DFT results

GGA-PBEsol gives a sulfur-on-oxygen substitution (next to 2 Nb and 1 V) in Nb1 O4 V1 [P2/c, no. 13] (1 out of 16) a D(E) averaged from about 0.4 eV below to about 0.4 eV above E_F of 0.411 states/eV per atom, a spin polarization near E_F of 92.26 %, a total spin magnetic moment of the cell of 8 μB and a largest local spin magnetic moment μ_spin of 1.462 μB. r2SCAN+SOC predicts that neutral nitrogen at an interstitial site in C6 Ta3 Ti2 V1 [P-1, no. 2] (24-atom supercell, elemental reference states) (remark: doubtful: it includes the strain energy of another functional's geometry) has an E_f of 4.2 eV. GGA-PBEsol predicts that neutral antisite aluminum on the arsenic sublattice (site 2 of 2) in Al4 As3 P1 [I-42m, no. 121] (64-atom supercell) has a total spin magnetic moment of the cell of 2 μB and a largest local spin magnetic moment μ_spin of 0.332 μB. HISS predicts that the (010) surface plane of Br1 Cl1 H1 Tl1 [Cm, no. 8] (t_film = 12.5 Å) has an electron affinity of 2.2 eV. r²SCAN predicts that a silver-on-platinum substitution in In1 La1 Pd1 Pt1 [P-6m2, no. 187] (1 out of 8) has a substitution energy E_sub of 1.3 eV. HSE12s predicts that Ag8Ga [I4/mmm] has a computed electronic band gap of 0.0 eV. HSE predicts that the (001) surface of Pt8PdAl2 [C2/m] (5.9 Å film) (remark: doubtful: it includes the strain energy of another functional's geometry) has a specific surface energy of 1.9 J m⁻². GW (G0W0 from r2SCAN) gives neutral oxygen at an interstitial site in Co1 Cs2 Pd2 S4 [Fmmm, no. 69] (36-atom supercell) a computed widest gap in the density of states around E_F of 1.089 eV and a computed highest occupied to lowest unoccupied eigenvalue gap of 1.089 eV. BEEF-vdW predicts that a potassium-on-strontium substitution in Au1 P1 Sr1 [P213, no. 198] (1 out of 8) has a substitution energy E_sub of 1.6 eV. SevenNet-0 (machine-learned potential) predicts that manganese aluminum germanide [I4mm, no. 107] has a C44 of 70.05 GPa, a VRH Poisson's ratio of 0.353, a longitudinal sound velocity v_l (polycrystalline) of 5.401 km s⁻¹, a S-wave velocity of the polycrystalline material of 2.574 km s⁻¹ and a Debye characteristic temperature from elastic data of 362.6 K. GGA-PBEsol predicts that a platinum-on-copper substitution (next to 6 Au and 6 Cu) in Au4 Cu5 [I4/mmm, no. 139] (1 out of 15) has a D(E) averaged from about 0.4 eV below to about 0.4 eV above E_F of 0.290 states/eV per atom. GGA-PBEsol gives rubidium manganese trichloride [P4/mbm, no. 127] (remark: not the ground state) a formation energy of -1.5 eV per atom. Experimentally, RbMnCl3 (hexagonal, hexagonal BaTiO3 type, P63/mmc) has a formation enthalpy of -1.949 eV/atom (298 K, solution calorimetry). HSE gives the (100) surface plane of Al2 Cu1 Ni3 [Cmmm, no. 65] (t_film = 3.5 Å) a computed electronic band gap of 0.0 eV. GGA-PBEsol gives Bi substituting for Ti in ilmenite NiTiO3 [R-3] (1 in 8) (remark: not the ground state) a total spin magnetic moment of the cell of 15.02 μB and a largest local spin magnetic moment μ_spin of 1.495 μB. GGA-PBEsol predicts that the (101) surface of TiTa4Mo5 [P4/mmm] (9.4 Å film) has a computed electronic band gap of 0.0 eV. r²SCAN gives a beryllium-on-palladium substitution (next to 2 Pd and 8 Ti) in Pd5 Ti3 [P4/mmm, no. 123] (20% Be substitution) a D(E) averaged from about 0.4 eV below to about 0.4 eV above E_F of 0.503 states/eV per atom. MS2 gives Hf1 V1 [Pm-3m, no. 221] a D(E) averaged from about 0.4 eV below to about 0.4 eV above E_F of 0.778 states/eV per atom, a spin polarization near E_F of -38.44 % and a largest local spin magnetic moment μ_spin of 1.958 μB. LDA predicts that VSe2 [P-6m2] has a D(E) averaged from about 0.4 eV below to about 0.4 eV above E_F of 0.619 states/eV per atom, a spin polarization near E_F of -15.96 % and a largest local spin magnetic moment μ_spin of 0.790 μB. r²SCAN predicts that a slab model of the (100) surface of C1 Ge2 Mo2 Y2 (thickness ≈ 9 Å, indices referred to the ordered cell, W substituted for the outermost Mo) has a work function Φ of 3.6 eV. LDA predicts that the neutral hydrogen vacancy (site 3 of 3) in H3 I1 Li1 N1 [P21, no. 4] (24-atom supercell) (remark: doubtful: differences from other cells or methods may come from unequal k-meshes, smearings or other settings) has a largest local spin magnetic moment μ_spin of 0.736 μB. PET-OMat-S (machine-learned potential) gives the (100) surface plane of Nb4 Ni1 Ru5 [C2/m, no. 12] (t_film = 13.4 Å) a specific surface energy of 2.4 J m⁻². PBEsol+SOC gives the (110) surface plane of Pu1 Ru1 [Pm-3m, no. 221] (t_film = 7.0 Å) (remark: doubtful) a specific surface energy of 1.4 J m⁻². r²SCAN gives a slab model of the (110) surface of Nb8 Pt1 (thickness ~14 Å, Ti replacing the outermost Nb atoms) a work function Φ of 4.4 eV. r2SCAN+SOC gives Al6 Ca1 Pd1 [P4/mmm, no. 123] a D(E) averaged from about 0.4 eV below to about 0.4 eV above E_F of 0.267 states/eV per atom.